First-principles data

GGA-PBEsol run on Y2ZrIr3 (space group P4/mmm), +1% biaxial strain in the (001) plane finished: V/N = 18.9 Å3/atom